First-principles data

orthorhombic CdCu2GeTe2Se2 (space group Fmm2, orthorhombic), Sb substitutional on Ge by r²SCAN+rVV10 with HSE06 band edges → N_unpaired (q = +1) 0.00, N_unpaired (q = 0) 1
orthorhombic strontium hafnate (space group Pnma, orthorhombic), Hf on the Sr site by r²SCAN with HSE06 band edges → N_unpaired (q = +2) 0.00, N_unpaired (q = +1) 1, N_unpaired (q = 0) 0.00, N_unpaired (q = -1) 1, N_unpaired (q = -2) 0.00